DFT results

r2SCAN+U run on Co2FeSnO6 (R3) finished: isochoric specific heat at 298 K = 0.481 J/(g K)
r2SCAN run on Ti2GaN (P63/mmc), at 300 K finished: frequency below which heat is carried (50%) = 89 cm-1, frequency below which heat is carried (90%) = 250 cm-1
r2SCAN run on PdGa₅ (I4/mcm) finished: plasma energy (a) = 3.8 eV, plasma energy (c) = 7.0 eV
HSE06 + SOC run on AgCuHgGeS₄ (I4̄), free carriers (electrons) finished: Seebeck coefficient at 600 K (doping 1e+18 per cm³) = -343 μV/K, Seebeck coefficient at 600 K (doping 1e+19 per cm³) = -163 μV/K, Seebeck coefficient at 600 K (doping 1e+20 per cm³) = -55 μV/K
r2SCAN+rVV10 and r2SCAN run on Sr₆Sb₂AsP (P2₁/c) finished: electron Frohlich coupling = 1.18, electron polaron binding = 19 meV, electron polaron mass = 0.27 m_e, hole Frohlich coupling = 2.05, hole polaron binding = 35 meV, hole polaron mass = 1.1 m_e
r2SCAN run on ZnCr₂Se₂S₂ (F4̄3m) finished: mean on site force constant (Zn) = 100 N/m, mean on site force constant (Cr) = 181 N/m, mean on site force constant (Se) = 157 N/m, mean on site force constant (S) = 146 N/m
HSE06 run on B1 lithium chloride finished: electronic permittivity = 2.83, refractive index = 1.68, birefringence = 0.000, reflectance below the gap = 0.065, electronic polarisability = 3.02 Å³ per formula unit [experiment: electronic permittivity = 2.75 (optical), refractive index = 1.662 (at 589 nm, 298 K)]
r2SCAN+rVV10 run on Y3Au3Bi4 (I-43d), at 300 K finished: cubic forces at classical thermal displacements percent of harmonic = 20, four phonon percent of heat carrying phonons scattering = 5, tunnelling percent of conductivity = 10
r2SCAN run on spinel Y₂MgS₄ (Fd3̄m), at 600 K finished: cubic forces at classical thermal displacements percent of harmonic = 27, four phonon percent of heat carrying phonons scattering = 13, tunnelling percent of conductivity = 8
r2SCAN run on SrLaON (R3m) finished: highest phonon frequency = 509 cm-1, highest longitudinal phonon frequency at gamma = 508 cm-1, mean phonon frequency = 216 cm-1, Debye temperature of the mean phonon frequency = 414 K, widest phonon gap = 13 cm-1, zero point energy = 40.2 meV/atom
r2SCAN+rVV10 run on InGa₇Sb₈ (F4̄3m), at 300 K finished: frequency below which heat is carried (50%) = 34 cm-1, frequency below which heat is carried (90%) = 78 cm-1
r2SCAN+U run on VO2 (C2/m), at 600 K finished: frequency below which heat is carried in 100 nm grains (50%) = 136 cm-1, frequency below which heat is carried in 100 nm grains (90%) = 351 cm-1
r2SCAN run on Sr₅NbN₅ (Pbcm) finished: highest phonon frequency = 775 cm-1, highest longitudinal phonon frequency at gamma = 775 cm-1, mean phonon frequency = 263 cm-1, Debye temperature of the mean phonon frequency = 505 K, widest phonon gap = 111 cm-1, zero point energy = 48.9 meV/atom
r2SCAN + SOC run on Cu₃Ta₇O₁₉ (P6₃/m) (remark: The undoped crystal's own electrons and holes change the coefficient by 10 μV/K or more up to 10¹⁸ per cm³ at 900 K, and the second set's often at heavier doping and lower temperature too. Those values hang on the gap, and on giving electrons and holes the same relaxation time. r2SCAN usually makes a gap too narrow. In the DFT code and without spin-orbit coupling, HSE06 gives these bands a gap of 2.45 eV) finished: undoped Seebeck coefficient with scattering by density of states (900 K) = -751 μV/K
HSE06 + SOC run on Ca6ZrO8 (Fm-3m), electrons finished: Seebeck coefficient at 300 K (doping 1e+18 per cm³) = -558 μV/K, Seebeck coefficient at 300 K (doping 1e+19 per cm³) = -361 μV/K, Seebeck coefficient at 300 K (doping 1e+20 per cm³) = -176 μV/K, Seebeck coefficient at 300 K (doping 1e+21 per cm³) = -50 μV/K
r2SCAN run on lithium pyrophosphate (Li₄P₂O₇) (P1̄), at 300 K finished: median free path (heat carriers) = 57 nm, median speed (heat carriers) = 3.5 km/s, median lifetime (heat carriers) = 15 ps